First-principles data

CaLa$_{3}$N$_{4}$ [Pm-3m] was studied in r2SCAN, where its Re(ε) at 633 nm equals 3.5 and its imaginary dielectric function ε$_{2}$(633 nm) equals 3.8. ZrAgAuZn [F-43m] was studied in r2SCAN, where its Re(ε) at 633 nm equals 0.35 and its imaginary dielectric function ε$_{2}$(633 nm) equals 14.